Calculated properties

Q: What does r2SCAN+U give for Sr3Co2RuO9 (P1)?
A: The field gradient Vzz (Ru) is 0.98 ×10²¹ V/m², the field gradient's asymmetry (Ru) is 0.43, the quadrupole coupling size (Ru) is 10.9 MHz and the highest NQR line (Ru) is 3.16 MHz.

Task: estimate the DFT-r2SCAN result for Au2BiCa3 (P-3m1, No. 164).
Answer: nearest neighbours (Ca–Au) 2.96 Å and nearest neighbours (Ca–Bi) 3.23 Å

Task: estimate the r2SCAN+U result for TlFeMo2O8 (P-3m1).
Answer: volume 17.3 Å³/atom

Task: estimate the r2SCAN+rVV10 result for Br8KNaNp2 (P-1, No. 2).
Answer: volume 35.3 Å³/atom

Task: estimate the DFT-r2SCAN result for BaNiSn (Pnma, No. 62).
Answer: permittivity at 633 nm (ε1) 1.1 and permittivity at 633 nm (ε2) 9.8

Q: What does DFT-r2SCAN give for Sc3Hf3MnTe2 (P-62m)?
A: The states at Fermi level with spin-orbit coupling is 0.66 per eV per atom.

Task: estimate the DFT-r2SCAN result for CRhV2 (R3m, No. 160).
Answer: mean Bader charge (V) 1.30 e, mean Bader charge (Rh) -0.84 e and mean Bader charge (C) -1.76 e

Task: estimate the DFT-r2SCAN result for F14Hg3Rb6 (P3, No. 143).
Answer: energy above hull 62 meV/atom, cohesive energy 2.97 eV/atom, density 4.49 g/cm³ and formation energy with spin-orbit coupling -2.181 eV/atom